crystal & case & theory & remark & ΔG(separated reactants → product complex) at 25 °C [kJ/mol] \\
\hline
the aqueous cleavage of the Si-O bond of Si(OSiH3)2F-OSiH3 (a cluster model of SiO2) by H3PO4 with H3O⁺ & 3 further explicit waters, etchant at 1 mol/L, its parts already together, associative path & PBE0-D3(BJ)/SMD//B3LYP-D4 & this method missed its lab check & 38.7 \\
wet-etch reaction in which aqueous F⁻ breaks the Si-Si bond of silicon modeled as a Si(OH)$_3$-SiH$_2$SiH$_3$ cluster & 3 additional explicit water molecules, 1 M etchant, associative mechanism & LC-ωPBE-D3(BJ)/SMD//B3LYP-D4 & this method missed its lab check & -66.3 \\
Ti–O bond-breaking reaction with two HF in aqueous etching of TiO$_2$, modeled by the Ti(OH)$_3$-OTi(OH)$_3$ cluster & with 3 extra waters treated explicitly, 1 mol L⁻¹ preassembled etchant, metal first coordinates the incoming group & ωB97M-V/SMD//B3LYP-D4 & this method missed its lab check; includes the metal's uptake of water; the metal may hold too few waters; forms with a further bridge, which can be much lower, were left out & -49.4 \\
reaction of HF with the aluminum silicate model compound Al(OH)$_2$(H$_2$O)-OSi(OH)$_3$ to break the Al–O bond under aqueous conditions & plus 3 explicit H2O, etchant conc. 1 M, route beginning with attachment of the incoming group to the metal & DLPNO-CCSD(T)/CBS//B3LYP-D4 plus ωB97M-V/SMD solvation & this method missed its lab check; includes the metal's uptake of water; the metal may hold too few waters; forms with a further bridge, which can be much lower, were left out & -31.4 \\
aqueous cleavage of the Si-Sb bond of SiH2(OH)-SbH2 (a cluster model of antimony-doped silicon) by water (helped by NH3) & 3 additional explicit water molecules, 1 M etchant, associative mechanism & r2SCAN-D4/SMD//B3LYP-D4 & this method missed its lab check & -51.7 \\
breaking of the Si-O bond in Si(OH)F$_2$-OH with H$_2$PO$_4$⁻ as the aqueous etching species & 3 additional explicit water molecules, 1 M etchant, associative mechanism & ωB97M-V/SMD//B3LYP-D4 & this method missed its lab check & 7.7 \\
In-As bond breaking by H2O in the water-solvated In(OH)$_2$(H$_2$O)-AsH$_2$ cluster model of InAs & in water alone, 1 additional explicit solvent water, hydrolytic cleavage & ωB97M-V/SMD//B3LYP-D4 & this method missed its lab check; a structure keeps a stray imaginary mode; includes the metal's uptake of water; the metal may hold too few waters & 51.9 \\
the aqueous oxidation of the Ge-Si bond of GeH(SiH3)(OH)-SiH3 (a cluster model of SiGe) by H2O2 with HCl & 3 further explicit waters, etchant at 1 mol/L, its parts already together, multistep oxidation & ωB97M-V/SMD//B3LYP-D4 & this method missed its lab check & -447.2 \\
Si–N bond cleavage by aqueous H$_2$PO$_4$⁻ in the silicon nitride cluster model Si(NHSiH$_3$)F$_2$-NHSiH$_3$ & 3 additional explicit water molecules, 1 M etchant, associative mechanism & PBE0-D3(BJ)/SMD//B3LYP-D4 & this method missed its lab check & -34.2 \\
breaking of the Ge-O bond in a cluster model of GeO$_2$, Ge(OH)$_3$-OGe(OH)$_3$, on reaction with F⁻ in the aqueous phase & 4 additional explicit water molecules, 1 M etchant, associative mechanism & ωB97M-V/C-PCM//B3LYP-D4 & this method missed its lab check & -14.8 \\
Ta–O bond cleavage in TaO(OH)$_2$-OTaO(OH)$_2$ (a cluster model of Ta$_2$O$_5$) by HF in aqueous solution & plus 6 explicit H2O, etchant conc. 1 M, route beginning with attachment of the incoming group to the metal & ωB97M-V/SMD//B3LYP-D4 & this method missed its lab check; includes the metal's uptake of water; the metal may hold too few waters; forms with a further bridge, which can be much lower, were left out & -107.1 \\
HF + H$_3$O⁺ etching of the Si-O bond of SiF$_3$-OPO(OH)$_2$, a cluster model of phosphosilicate glass, in water & with 3 extra water molecules treated explicitly, 1 mol L⁻¹ preassembled etchant, via an associative pathway & ωB97M-V/C-PCM//B3LYP-D4 & this method missed its lab check & -11.0 \\
Si–Sb bond rupture of SiH$_2$(OH)–SbH$_2$, a Si:Sb cluster model, by water-solvated NH$_2$O⁻ & 3 additional explicit water molecules, 1 M etchant, associative mechanism & DLPNO-CCSD(T)/CBS//B3LYP-D4 plus ωB97M-V/SMD solvation & this method missed its lab check & -81.0 \\
aqueous acid hydrolysis with H$_3$O⁺ of the Sn–O bond of Sn(OH)$_3$–OSi(OH)$_3$ (cluster model of Sn silicate) & 1 M etchant, +3 explicit H2O, hydrolytic cleavage & r2SCAN-D4/SMD//B3LYP-D4 & this method missed its lab check; includes the metal's uptake of water; the metal may hold too few waters; forms with a further bridge, which can be much lower, were left out & -31.1 \\
aqueous cleavage of the Si-N bond of Si(OSi(OH)3)(OH)2-NHSiH3 (a cluster model of nitride with silica on it) by F⁻ with NH4⁺ & with 3 extra water molecules treated explicitly, 1 mol L⁻¹ preassembled etchant, via an associative pathway & LC-ωPBE-D3(BJ)/SMD//B3LYP-D4 & this method missed its lab check & -4.9 \\
reaction of ZrF$_3$-NHZr(OH)$_3$ (a model cluster for the oxidized zirconium nitride surface) with H$_2$O$_2$ in water that breaks the Zr–N bond without O–O cleavage & plus 3 explicit H2O, etchant conc. 1 M, route beginning with attachment of the incoming group to the metal & LC-ωPBE-D3(BJ)/SMD//B3LYP-D4 & this method missed its lab check; includes the metal's uptake of water; the metal may hold too few waters; forms with a further bridge, which can be much lower, were left out & -241.6 \\
Ge–Si oxidation by H$_2$O$_2$(aq) in SiGe modeled as the GeH$_2$(SiH$_3$)-SiH$_3$ cluster & 6 additional explicit water molecules, 1 M etchant, stepwise oxidation & ωB97M-V/C-PCM//B3LYP-D4 & this method missed its lab check & -379.0 \\
breaking of the W-O bond in a cluster model of WO$_3$, WO$_2$(OH)-OWO$_2$OH, on reaction with F⁻ in the aqueous phase & plus 4 explicit H2O, etchant conc. 1 M, route beginning with attachment of the incoming group to the metal & PBE0-D3(BJ)/SMD//B3LYP-D4 & this method missed its lab check; includes the metal's uptake of water; the metal may hold too few waters; forms with a further bridge, which can be much lower, were left out & -57.8 \\
Si–N bond cleavage by F⁻ in the silicon nitride cluster model Si(OH)$_3$-NHSiH$_3$ in aqueous solution & 2 additional explicit water molecules, 1 M etchant, associative mechanism & PBE0-D3(BJ)/SMD//B3LYP-D4 & this method missed its lab check & -14.8 \\
the aqueous cleavage of the W-O bond of WO2(OH)-OWO2OH (a cluster model of WO3) by HF & 6 further explicit waters, etchant at 1 mol/L, a path on which the metal first binds the new group & r2SCAN-D4/SMD//B3LYP-D4 & this method missed its lab check; includes the metal's uptake of water; the metal may hold too few waters; forms with a further bridge, which can be much lower, were left out & -58.4 \\
the aqueous cleavage of the Al-F bond of AlF2(H2O)3-F by HF & 3 further explicit waters, etchant at 1 mol/L, a path on which the metal first binds the new group & DLPNO-CCSD(T)/CBS//B3LYP-D4 plus ωB97M-V/SMD solvation & this method missed its lab check & 0.6 \\
aqueous-phase reaction of HF plus H$_3$O⁺ with the titanium silicate model cluster TiF$_3$–OSi(OH)$_3$ that breaks the Ti–O bond & with 3 extra waters treated explicitly, 1 mol L⁻¹ preassembled etchant, metal first coordinates the incoming group & ωB97M-V/SMD//B3LYP-D4 & this method missed its lab check; includes the metal's uptake of water; the metal may hold too few waters; forms with a further bridge, which can be much lower, were left out & -38.8 \\
SiF$_3$-C$_2$H$_5$ cluster (modelling a low-k film, as deposited or after a plasma) undergoing Si-C bond cleavage by HF$_2$⁻ in water & 3 additional explicit water molecules, 1 M etchant, associative mechanism & r2SCAN-D4/SMD//B3LYP-D4 & this method missed its lab check & -104.0 \\
the aqueous cleavage of the Hf-O bond of Hf(OH)3-OTi(OH)3 (a cluster model of doped or mixed HfO2) by HF with H3O⁺ & 3 further explicit waters, etchant at 1 mol/L, its parts already together, a path on which the metal first binds the new group & LC-ωPBE-D3(BJ)/SMD//B3LYP-D4 & this method missed its lab check; includes the metal's uptake of water; the metal may hold too few waters; forms with a further bridge, which can be much lower, were left out & -103.8 \\
aqueous Si-Ge oxidation by CH3CO3H (SiGe cluster model: SiF$_3$-Ge(GeH$_3$)$_3$) & 3 additional explicit water molecules, 1 M etchant, stepwise oxidation & ωB97M-V/SMD//B3LYP-D4 & this method missed its lab check & -442.5 \\
aqueous scission of the Si-Si bond in Si(OH)$_2$-Si by water, assisted by H$_3$PO$_4$, on the edge of a 10-atom silicon cage terminated with H, a cluster model of Si (100) & 3 additional explicit water molecules, 1 M etchant, associative mechanism & PBE0-D3(BJ)/SMD//B3LYP-D4 & this method missed its lab check & -47.6 \\
the aqueous cleavage of the Si-N bond of Si(NHSiH3)2(NH2)-NH2 (a cluster model of silicon nitride) by two HF & 3 further explicit waters, etchant at 1 mol/L, its parts already together, associative path & PBE0-D3(BJ)/SMD//B3LYP-D4 & this method missed its lab check & -100.4 \\
the aqueous cleavage of the In-O bond of In(OH)2(H2O)-OGa(OH)2(H2O) (a cluster model of an oxide of In, Ga, Zn or Sn, such as IGZO or ITO) by H2O2 (keeping its O-O bond) & 3 further explicit waters, etchant at 1 mol/L, a path on which the metal first binds the new group & r2SCAN-D4/SMD//B3LYP-D4 & this method missed its lab check; includes the metal's uptake of water; the metal may hold too few waters; forms with a further bridge, which can be much lower, were left out & -41.3 \\
SiH$_3$-SiH$_3$ as a silicon cluster model, Si-Si bond oxidized by HO$_2$⁻(aq) & without extra explicit H₂O, c(etchant) = 1 mol/L, stepwise oxidation route & PBE0-D3(BJ)/SMD//B3LYP-D4 & this method missed its lab check; with so few waters the separated reactants lie too high, so the etchant seems too reactive & -503.3 \\
splitting of the Si–N linkage of Si(NHSiH$_3$)(NH$_2$)$_2$-NHSiH$_3$ (a molecular model of silicon nitride) by a pair of HF molecules in aqueous media & with 3 extra water molecules treated explicitly, 1 mol L⁻¹ preassembled etchant, via an associative pathway & PBE0-D3(BJ)/SMD//B3LYP-D4 & this method missed its lab check & -110.6 \\